DFT results

r2SCAN+rVV10 gives C₉H₁₀Cl₂CuN₂ in #2 an average N Bader charge of -1.31 e, an average H Bader charge of 0.10 e, an average Cu Bader charge of 1.02 e, an average C Bader charge of 0.21 e and an average Cl Bader charge of -0.64 e. r2SCAN predicts that Cu₂MgO₄ in #63 has an average Cu Bader charge of 1.42 e, an average Mg Bader charge of 1.77 e and an average O Bader charge of -1.15 e. r2SCAN predicts that BaMg₄Zn₄ in #137 has an average Ba Bader charge of 1.23 e, an average Mg Bader charge of 1.38 e and an average Zn Bader charge of -1.69 e. r2SCAN predicts that Ca₂Ir₃Ta in #194 has an average Ca Bader charge of 1.33 e, an average Ta Bader charge of 1.21 e and an average Ir Bader charge of -1.29 e. r2SCAN gives Al₂GaV₂ in #15 an average V Bader charge of 0.36 e, an average Ga Bader charge of -1.02 e and an average Al Bader charge of 0.15 e. r2SCAN predicts that AgO₄RbS in #159 has an average Rb Bader charge of 0.90 e, an average Ag Bader charge of 0.72 e, an average S Bader charge of 4.04 e and an average O Bader charge of -1.42 e. r2SCAN gives Mg₄Pt₅Sn₆ in #160 an average Mg Bader charge of 1.60 e, an average Pt Bader charge of -1.86 e and an average Sn Bader charge of 0.48 e. r2SCAN predicts that Ca₂IrRh₃Si₄ in #115 has an average Ca Bader charge of 1.42 e, an average Rh Bader charge of -1.31 e, an average Ir Bader charge of -1.69 e and an average Si Bader charge of 0.70 e. r2SCAN predicts that NdPdSn in #62 has an average Nd Bader charge of 1.53 e, an average Pd Bader charge of -1.11 e and an average Sn Bader charge of -0.42 e. r2SCAN gives Ag₃Cr₂MnSe₆ in #12 an average Ag Bader charge of 0.45 e, an average Mn Bader charge of 1.19 e, an average Cr Bader charge of 1.25 e and an average Se Bader charge of -0.84 e. r2SCAN predicts that Al₂CNb₃ in #213 has an average Nb Bader charge of 0.75 e, an average Al Bader charge of -0.21 e and an average C Bader charge of -1.84 e. r2SCAN gives CaV2O6 in C2/c an average Ca Bader charge of 1.66 e, an average V Bader charge of 2.29 e and an average O Bader charge of -1.04 e. r2SCAN+U gives Ba3YTi2O8 in P-1 an average Ba Bader charge of 1.54 e, an average Y Bader charge of 2.20 e, an average Ti Bader charge of 2.10 e and an average O Bader charge of -1.38 e. r2SCAN+rVV10 predicts that Bi₄CaLaY₂ in #10 has an average Ca Bader charge of 1.40 e, an average La Bader charge of 1.55 e, an average Y Bader charge of 1.69 e and an average Bi Bader charge of -1.58 e. r2SCAN+rVV10 predicts that BiBr₆MgTl in #163 has an average Tl Bader charge of 0.73 e, an average Bi Bader charge of 1.54 e, an average Mg Bader charge of 1.72 e and an average Br Bader charge of -0.66 e. r2SCAN+rVV10 predicts that CsFe₂KS₄ in #5 has an average Cs Bader charge of 0.81 e, an average K Bader charge of 0.86 e, an average Fe Bader charge of 1.10 e and an average S Bader charge of -0.97 e.